Simulation summary

r2SCAN meta-GGA gives cubic MnCo [Pm-3m] (+1.5% [001] uniaxial strain) a magnetic moment of 2.02 μB per atom.
AM05 predicts that tetragonal Ta2TiWCo8 [P-4m2] (remark: doubtful: the result may owe much to the strain of another method's geometry) has a magnetic moment of 0.31 μB per atom.
DFT (PBEsol) gives hexagonal Mn6Bi2P [P-62m] (magnetic moments reversed on every other (0001) plane) a magnetic moment of 0.37 μB per atom.
DFT (PBEsol) gives CsMnFeO6 [P-31m] (on the lattice of CsMnOsO6) (remark: doubtful) a magnetic moment of 0.33 μB per atom.
r2SCAN meta-GGA predicts that monoclinic Na3RuF7 [Cm] (using the Ag3RuF7 cell parameters) has a magnetic moment of 0.18 μB per atom.
DFT (PBEsol) gives tetragonal Mn4FeAl5 [P4/mmm] a magnetic moment of 0.86 μB per atom.
r2SCAN meta-GGA gives orthorhombic CoTiO3 [Pnma] a magnetic moment of 0.60 μB per atom.
DFT (PBEsol) predicts that MnMoPtNi [Pmmm] (on the lattice of VMoPtNi) (remark: doubtful) has a magnetic moment of 0.27 μB per atom.
DFT (PBEsol) gives IrIn2BiO8 [Cmmm] (-0.8% biaxial strain in the (001) plane) a magnetic moment of 0.12 μB per atom.
r2SCAN meta-GGA predicts that rhombohedral NaRuO3 [R-3c] (remark: not the ground state; doubtful) has a magnetic moment of 0.41 μB per atom.
DFT (PBEsol) gives tetragonal BaYMn4P4 [P4/mmm] (under 4.5 GPa pressure) a magnetic moment of 0.53 μB per atom.
DFT (PBEsol) predicts that orthorhombic La3LuCo4Sn2 [Amm2] has a magnetic moment of 0.12 μB per atom.
r2SCAN meta-GGA predicts that monoclinic AgMnInTe3 [Cm] (FM configuration) has a magnetic moment of 0.83 μB per atom.
HSE06+D3(BJ) predicts that orthorhombic W2VSnS8 [Imm2] (-2.25% isotropic strain within the (010) plane) (remark: doubtful: the cells may be in different spin or electronic states, so their differences needn't come from the stated change) has a magnetic moment of 0.12 μB per atom.
DFT (PBEsol) gives monoclinic Mn3Pt5 [P2/m] a magnetic moment of 0.00 μB per atom.
BEEF-vdW predicts that tetragonal Ba3Mn2S6 [I4/mmm] (magnetic moments reversed on every other (110) plane) has a magnetic moment of 0.00 μB per atom.
BLYP predicts that BaNiS2O8 [R-3] has a magnetic moment of 0.17 μB per atom.
DFT (PBEsol) gives rhombohedral FeIn2SnO6 [R-3] (magnetic moments reversed on every other (0001) plane) a magnetic moment of 0.00 μB per atom.
HSE06 hybrid DFT gives tetragonal La2Rh4CoBi3 [P-4m2] a magnetic moment of 0.24 μB per atom.
optB86b-vdW predicts that hexagonal VCo7 [P-6m2] (remark: doubtful) has a magnetic moment of 0.94 μB per atom.
mBEEF gives SrNiO2 [Cmcm] a magnetic moment of 0.50 μB per atom.
r2SCAN meta-GGA predicts that monoclinic CrPd2Ag6 [C2/m] has a magnetic moment of 0.47 μB per atom.
revTPSS gives tetragonal Y2IrCo [P4/mmm] a magnetic moment of 0.15 μB per atom.
r2SCAN meta-GGA predicts that tetragonal Rb2NiF5 [P4/mmm] (magnetic moments reversed on every other (100) plane) has a magnetic moment of 0.00 μB per atom.